Calculated properties

| Compound | Space group | Case | Theory | Result |
|---|---|---|---|---|
| ottemannite Sn2S3 | Pnma | -1% biaxial strain in the (001) plane | r2SCAN+rVV10 | E(ε) − E(0) 1.105 meV per atom; avg. in-plane stress (+ = tension) -0.756 GPa |
| tetragonal SrCuTeF | P4/nmm | -1.2% uniaxial strain along [100] | LDA | E(ε) − E(0) 0.876 meV per atom; uniaxial stress σ (positive in tension) -1.129 GPa |
| ScAl3N4 | Pm | +1% biaxial strain in the (100) plane | PET-OMat-S+D3(BJ) (machine-learned potential) | E(ε) − E(0) 2.193 meV per atom; avg. in-plane stress (+ = tension) 3.054 GPa |
| CsZnBiF6 | P312 | -1.5% biaxial strain in the (10-10) plane, other dimensions held | PBEsol | E(ε) − E(0) 1.653 meV per atom; avg. in-plane stress (+ = tension) -0.882 GPa |